Calculated properties

α-AlF3(01-12) at its sixfold site, ligand transfer F* + NbCl5 → Cl* + NbFCl4, which hands Cl to a top Al atom (originally bonded to 6 F), 1.92 nm² cell by r2SCAN+rVV10 → r(Cl–Al) for the newly formed bond, product 2.14 angstrom